Calculated properties

RbLiMoO4 in I-4 / PET-OMat-S+D3(BJ) (machine-learned potential) / VRH shear modulus G 12.25 GPa / Young's modulus E in the Hill approximation 31.13 GPa / elastic constant C11 51.73 GPa / elastic constant C12 16.43 GPa / elastic constant C13 12.57 GPa / elastic constant C33 27.77 GPa
Zn₃SSeTe in Imm2 / PET-OMat-S (machine-learned potential) / B_0 54 GPa
Al4NP3 in Amm2 / PET-MAD-S 1.6 (machine-learned potential) / B_0 95 GPa
Ti2Mo2S5Te3 in P3m1 / rVV10 / lowest zone-centre optic mode frequency (negative when imaginary) 14.04 cm^-1
alpha-sodium azide / vdW-DF-cx / mean atomic volume 15 Å3/atom
K₂PbSb₂ in Ibam / HSE06 / formation energy from the elements -0.3 eV/atom
La₃Fe₆Si₂Ge in C2/m / HSE06 / theoretical band gap 0.0 eV
ordered CuAlSe₀.₅S₀.₅Te in C2, +3% uniaxial deformation along [010], cell otherwise fixed / PBEsol (remark: without LO-TO splitting) / maximum zone-center phonon frequency (no LO-TO splitting) 364 cm^-1